Simulation summary

* ScTeSe4 [C2/m], two-dimensional (2D) nanosheet, thickness 1 layer: DFT (LDA) work function φ 6.30 eV